Ti3WAlCo (Amm2)
functional: PET-OMat-S (machine-learned potential)
formation energy from the elements: -0.25 eV per atom

LuFeSi (P4/nmm, No. 129)
functional: optB88-vdW
remark: doubtful: it includes the strain energy of another functional's geometry
formation energy from the elements: -0.62 eV per atom